Calculated properties

crystal & symmetry & system & theory & remark & substitutional energy [eV] \\
\hline
Zn3Cd3Se5Te & Cm & aluminum-on-cadmium substitution (site 2 of 3), 1-in-9 replacement & PET-OMat-S+D3(BJ) (machine-learned potential) & - & -0.20 \\
IrFe3Sc2 & R-3m & cobalt-on-iron substitution, 1-in-12 replacement & PET-OMat-S (machine-learned potential) & - & -0.09 \\
Zn4CsAs3 & P4/mmm & radium-on-cesium substitution, 1-in-4 replacement & DFT-r2SCAN & - & -0.46 \\
Ge3Si5 & I-42m & N substituting for Ge (site 1 of 2), 1 in 12 & PET-MAD-S 1.6 (machine-learned potential) & - & 1.59 \\
cubic CdO2 & Pa-3 & fluorine-on-oxygen substitution, 1-in-16 replacement & DFT-PBEsol & - & -1.62 \\
ZrPbO3 & Pbam & tin-on-lead substitution (8-fold site), 1-in-8 replacement & SevenNet-0+D3(BJ) (machine-learned potential) & - & -0.05 \\
RhCr & P4/mmm & cobalt-on-rhodium substitution, 1-in-16 replacement & PET-OMat-S (machine-learned potential) & - & 0.37 \\
rhombohedral Al4C3 & - & manganese-on-aluminum substitution (site 2 of 2), 1-in-16 replacement & DFT-HSE06 & doubtful: it includes the strain energy of another functional's geometry & 1.77 \\
Sn5RhLa & P4/mmm & gallium-on-tin substitution (11-fold site), 1-in-20 replacement & PET-OMat-S (machine-learned potential) & - & -0.12 \\
Na3Ba3SbBi2 & P31m & lutetium-on-barium substitution, 1-in-9 replacement & MACE-MPA-0 (machine-learned potential) & - & 1.35 \\
AgBa2LiP2 & P-6m2 & palladium-on-lithium substitution, 1-in-4 replacement & MACE-MPA-0 (machine-learned potential) & - & 0.22 \\
wurtzite CdS & P63mc & Re substituting for Cd, 1 in 18 & DFT-PBEsol & doubtful & 4.17 \\